Calculated properties

Calculations on Y36CrMo5O72 (P-1) with r2SCAN yield a mass per unit volume of 5.30 g/cm3, an energy relative to competing phases of 15 meV atom⁻¹ and an atomization energy per atom of 6.90 eV atom⁻¹.